Simulation summary

Ba4ZnPu3O12 (P-1); r2SCAN+U; electrons per atom (filled shells, Ba 5p): 5.9; band centre from the valence band top (filled shells, Ba 5p): -11.93 eV; electrons per atom (filled shells, Zn 3d): 10; band centre from the valence band top (filled shells, Zn 3d): -5.33 eV; electrons per atom (filled shells, Pu 6d): 1.6; band centre from the valence band top (filled shells, Pu 6d): -3.73 eV
VWMo$_{2}$ (P4/mmm); DFT-r2SCAN; nearest neighbours (V–Mo): 2.68 Å; nearest neighbours (W–Mo): 2.71 Å
CoNiZnAl (P4mm); DFT-r2SCAN; mean Bader basin volume (Co): 15.1 Å³; mean Bader basin volume (Ni): 14.7 Å³; mean Bader basin volume (Zn): 11.3 Å³; mean Bader basin volume (Al): 5.3 Å³
La2Ni2In3 (C2/m); DFT-r2SCAN; colour CIELAB (L*): 79; colour CIELAB (a*): 1; colour CIELAB (b*): 4; colour CIELAB (C*): 4